Simulation summary

Task: estimate the HSE06 + transition-state theory with a kT/h prefactor result for V_O near the a-SiO2/a-InGaZnO4 interface (3.1 Å into the amorphous InGaZnO4 from interface 2, total charge +1, reaction: H in the O vacancy → the vacancy + H on a nearby anion) (remark: one path at one site in one model; not checked against measurements).
Answer: log10(k_f/s⁻¹) with zero-point energy correction at 125 °C 1.1 and log10(k_f/s⁻¹) with zero-point energy correction at 400 °C 6.1

Task: estimate the RPBE + transition-state theory with a kT/h prefactor result for a threefold-coordinated Si atom (O_3≡Si•) near the interface of SiO2 on Si(001) (model 3) (3.6 Å into the amorphous SiO2 from interface 2, total charge 0, reaction: Si• + HCl → Si-Cl + H) (remark: one path at one site in one model; the released atom ends up bonded, not free; not checked against measurements).
Answer: log10(k_f/s⁻¹) with zero-point energy correction at 125 °C 6.6 and log10(k_f/s⁻¹) with zero-point energy correction at 400 °C 9.4

Q: What does HISS + transition-state theory with a kT/h prefactor give for a Si-centred dangling bond with C₃ back-bonds near the nitrogen-incorporated SiO2/4H-SiC polar-face interfaces (0.7 Å into the 4H-SiC from interface 1, the Si face, (0001), of 4H-SiC against nitrided SiO2, total charge 0, reaction: Si-H → bare Si + H on a nearby anion) (remark: one path at one site in one model; the same calculation in HSE06 missed its lab check)?
A: The log10(k_f/s⁻¹) with zero-point energy correction at 125 °C is -37.4, the log10(k_f/s⁻¹) with zero-point energy correction at 400 °C is -16.6, the base-10 logarithm of the reverse rate constant (s⁻¹) including zero-point energy at 125 °C is 10.5 and the base-10 logarithm of the reverse rate constant (s⁻¹) including zero-point energy at 400 °C is 11.7.

Task: estimate the LC-ωPBE + transition-state theory with a kT/h prefactor result for a Si dangling bond (three Si back bonds) near the interface of HfO2/SiO2/Si(001) (0.6 Å into the Si from interface 4, the lower (001) face of Si against SiO2, total charge 0, reaction: Si• + H2 → Si-H + H) (remark: one path at one site in one model; the released atom ends up bonded, not free; an end point may not be fully relaxed; more than one step, with one saddle converged; the same calculation in HSE06 missed its lab check).
Answer: log10(k_f/s⁻¹) with zero-point energy correction at 125 °C 1.4 and log10(k_f/s⁻¹) with zero-point energy correction at 400 °C 6.4

Q: What does HISS + transition-state theory with a kT/h prefactor give for a Si dangling orbital (•Si≡Ge2O) in the near-interface region of HfO2/SiO2 on (001)-oriented Si0.75Ge0.25 strained to the Si lattice (0.4 Å into the Si0.75Ge0.25 from interface 4, the lower (001) face of Si0.75Ge0.25 against SiO2, total charge +1, reaction: Si-H + H on an anion → bare Si + H2) (remark: one path at one site in one model; the reactants have a lower arrangement; the same calculation in HSE06 missed its lab check)?
A: The log10(k_f/s⁻¹) with zero-point energy correction at 125 °C is 2.3 and the log10(k_f/s⁻¹) with zero-point energy correction at 400 °C is 6.9.